crystal  space group  case  method  remark  result
Mo  Im$\bar{3}$m  free-standing (110) slab, 1.12 nm thick,, 5 atomic layers, with 7.1 F atoms/nm² adsorbed in an ordered layer on the top face  DFT-r2SCAN  -  z(F) − z(highest film atom) 1.54 Å; d$_{min}$(F_ads–Mo) 2.10 Å
CoSi  P2$_{1}$3  free-standing (100) slab, 0.66 nm thick,, 12 atomic layers, both faces Co/Si-terminated and cut 0.87 Å above the next Co/Si layer, with 5.2 F atoms/nm² adsorbed in an ordered layer on the top face  DFT-r2SCAN  magnetic here, unlike the bulk, perhaps spuriously  z(F) − z(highest film atom) 1.59 Å; d$_{min}$(F_ads–Si) 1.63 Å
WSi$_{2}$  I4/mmm  free-standing (110) slab, 0.68 nm thick,, 3 atomic layers, with 5.6 F atoms/nm² adsorbed in an ordered layer on the top face  DFT-r2SCAN  magnetic here, unlike the bulk, perhaps spuriously  z(F) − z(highest film atom) 1.93 Å; d$_{min}$(F_ads–W) 1.93 Å